otherwise clean Si(001)-2x1 strained in plane by −1.5%, reaction SiH2* → SiH* + H* (decomposition of an adsorbed fragment; the group's H moves to a surface Si atom that is bonded to its site) bridging neighbouring atoms of two dimers in one row (Si and Si), A = 2.29 nm² per surface cell; r2SCAN+rVV10; TS distance between the H and Si atoms that become bonded: 1.68 Å; d(Si–H) at the TS (bond cleaved): 1.83 Å; ν$_i$(TS), lower bound: 285 cm⁻¹